First-principles data

Task: estimate the r2SCAN result for monoclinic PdTaBO₆ in P2/m.
Answer: total magnetic moment per atom 0.00 μB/atom

Task: estimate the r2SCAN result for monoclinic Sr₄CaSi₂ in C2/c.
Answer: total magnetic moment per atom 0.00 μB/atom